CuNb3O8 [C2/m] | r2SCAN+rVV10 | density 3.99 g/cm³ | energy above competing phases 185 meV/atom | cohesive energy 6.36 eV/atom